DFT results

Q: What does DFT (r2SCAN) give for Cd2Hg3S3Se2 (space group Imm2) (biaxially strained by +2.4% in the (001) plane)?
A: The longest Hg–neighbour distance in the first coordination sphere is 2.671 Å and the strain along the (001) plane normal is -3.773 %.

Q: What does DFT (r2SCAN) give for Mg2CdHgSe4 (space group Pm) (+1.5% biaxial strain in the (100) plane)?
A: The longest Hg–neighbour distance in the first coordination sphere is 3.204 Å and the strain along the (100) plane normal is -1.265 %.

Q: What does hybrid DFT (HSE06) give for Zn2HgAsI3 (space group Pm) (+0.8% biaxial strain in the (010) plane)?
A: The longest Hg–neighbour distance in the first coordination sphere is 2.510 Å and the strain along the (010) plane normal is -0.245 %.

Task: estimate the hybrid DFT (HSE06) result for Cd2HgS2Te (space group Imm2) (biaxially strained by +3% in the (010) plane).
Answer: longest Hg–neighbour distance in the first coordination sphere 2.825 Å and strain along the (010) plane normal -2.546 %

Q: What does hybrid DFT (HSE06) give for Cd2HgZnSe4 (space group Cm) (biaxially strained by -0.8% in the (001) plane)?
A: The longest Hg–neighbour distance in the first coordination sphere is 2.658 Å and the strain along the (001) plane normal is 0.919 %.

Task: estimate the HSE06+D3 result for H2HgNCl (space group Pmma) (uniaxial [010] strain of -1%).
Answer: longest Hg–neighbour distance in the first coordination sphere 2.086 Å

Task: estimate the DFT (r2SCAN) result for Mn3HgTe4 (space group P1).
Answer: longest Hg–neighbour distance in the first coordination sphere 2.845 Å

Task: estimate the r2SCAN+D3(BJ) result for cinnabar (HgS) (-4.5% (10-10) biaxial strain, out-of-plane dimension fixed) (remark: doubtful: two programs disagree under rev-vdW-DF2).
Answer: longest Hg–neighbour distance in the first coordination sphere 2.408 Å

Q: What does r2SCAN+D3(BJ) give for HgGaBr4 (space group P-1) (under 6 GPa pressure)?
A: The longest Hg–neighbour distance in the first coordination sphere is 2.620 Å and the ΔV/V0 is -19.66 %.

Q: What does r2SCAN+rVV10 give for HgSnSe (space group Cmme) (biaxially strained by -1% in the (001) plane)?
A: The longest Hg–neighbour distance in the first coordination sphere is 3.533 Å and the strain along the (001) plane normal is 0.307 %.

Q: What does DFT (r2SCAN) give for BeHgS2 (space group Cm) (+1.5% biaxial strain in the (001) plane)?
A: The longest Hg–neighbour distance in the first coordination sphere is 2.575 Å and the strain along the (001) plane normal is -1.287 %.

Task: estimate the hybrid DFT (HSE06) result for Be2Hg2STe3 (space group Pmm2) (biaxially strained by -3% in the (001) plane).
Answer: longest Hg–neighbour distance in the first coordination sphere 2.783 Å and strain along the (001) plane normal 3.045 %

Task: estimate the DFT (r2SCAN) result for Hg4CdSe2Te3 (space group Imm2) (biaxially strained by +1% in the (010) plane).
Answer: longest Hg–neighbour distance in the first coordination sphere 2.844 Å and strain along the (010) plane normal -0.955 %

Task: estimate the DFT (r2SCAN) result for CsRbTl2Hg2S4 (space group P2) (biaxially strained by -0.5% in the (001) plane).
Answer: longest Hg–neighbour distance in the first coordination sphere 2.341 Å

Task: estimate the DFT (r2SCAN) result for Cd2MgHg2ZnS6 (space group Cm) (biaxially strained by -2% in the (001) plane).
Answer: longest Hg–neighbour distance in the first coordination sphere 2.569 Å and strain along the (001) plane normal 2.324 %

Task: estimate the hybrid DFT (HSE06) result for Cu4Hg2SiGeS8 (space group Pm) (+0.5% uniaxial strain along [100]).
Answer: longest Hg–neighbour distance in the first coordination sphere 2.592 Å and average strain perpendicular to the loading direction -0.140 %

Q: What does DFT (r2SCAN) give for ZnHgO2 (space group C2/c) (-4.5% biaxial strain in the (001) plane)?
A: The longest Hg–neighbour distance in the first coordination sphere is 2.011 Å.

Q: What does hybrid DFT (HSE06) give for HgZn2SeTe2 (space group Imm2)?
A: The longest Hg–neighbour distance in the first coordination sphere is 2.802 Å.

Q: What does HSE06+D3 give for C2HgN2S2 (space group C2/m) (under 2 GPa pressure)?
A: The longest Hg–neighbour distance in the first coordination sphere is 2.661 Å and the ΔV/V0 is -11.61 %.

Task: estimate the DFT (r2SCAN) result for Pt3Au6ZnHg2 (space group Cmm2) (-2% biaxial strain in the (100) plane).
Answer: longest Hg–neighbour distance in the first coordination sphere 3.007 Å and strain along the (100) plane normal 3.109 %